Simulation summary

SnₓSr₁₋ₓTe (x = 0.257) (space group Fm-3m), random solid solution; r2SCAN+rVV10; formation energy -1.56 eV/atom